DFT results

Task: estimate the r²SCAN result for the (211) surface of Sc$_{4}$Ir$_{7}$Ge$_{6}$ (space group Im$\bar{3}$m, cubic).
Answer: work function 4.25 eV

Q: What does r2SCAN+rVV10 give for the (100) surface of Sc3AsTe3 (space group P21/m)?
A: The work function is 5.20 eV.

Q: What does r²SCAN give for the (11$\bar{2}$0) surface of TaRhGa (space group P6$_{3}$/mmc, hexagonal)?
A: The work function is 4.94 eV.

Q: What does r2SCAN+rVV10 give for the (101) surface of Tb$_{5}$Se$_{6}$ (space group C2/m, monoclinic)?
A: The work function is 2.96 eV.

Q: What does r2SCAN+D4 give for the (0001) surface of Th$_{2}$C (space group R$\bar{3}$m, rhombohedral)?
A: The work function is 3.51 eV.

Q: What does r2SCAN+rVV10 give for the (111) surface of C16 Zr$_{2}$Ni (space group I4/mcm, tetragonal) (non-spin-polarized)?
A: The work function is 3.74 eV.

Q: What does r²SCAN give for the (0001) surface of Sc$_{3}$MgAg$_{4}$ (space group R$\bar{3}$m, rhombohedral)?
A: The work function is 3.85 eV.

Task: estimate the r²SCAN result for the (001) surface of Tb$_{2}$Pd$_{5}$Ge$_{2}$ (space group C2/m, monoclinic).
Answer: work function 3.37 eV

Q: What does r²SCAN give for the (10-10) surface of Nb2Mn3Ir (space group P63/mmc)?
A: The work function is 4.02 eV.

Q: What does r²SCAN give for the (120) surface of Ti3Si (space group P42/n)?
A: The work function is 3.92 eV.

Q: What does r²SCAN give for the (201) surface of TiTaC (space group C2/m, monoclinic)?
A: The work function is 3.66 eV.

Q: What does r2SCAN+rVV10 give for the (001) surface of Zr$_{8}$ON$_{2}$ (space group C2/m, monoclinic)?
A: The work function is 3.88 eV.

Task: estimate the r2SCAN+rVV10 result for the (100) surface of BiSc$_{4}$Te$_{3}$ (space group I4/mmm, tetragonal).
Answer: work function 3.27 eV

Q: What does r²SCAN give for the (110) surface of Ti2NbPd (space group Fm-3m)?
A: The work function is 4.25 eV.

Q: What does r²SCAN give for the (20-21) surface of NiAs-type ScTe (space group P63/mmc)?
A: The work function is 3.15 eV.

Task: estimate the r²SCAN result for the (116) surface of ScMn$_{2}$B$_{2}$ (space group I4/mmm, tetragonal).
Answer: work function 3.90 eV